Simulation summary

orthorhombic Sc2Se2Te (space group Immm, no. 71)
functional: LDA
remark: doubtful: it includes the strain energy of another functional's geometry
formation energy: -1.5 eV/atom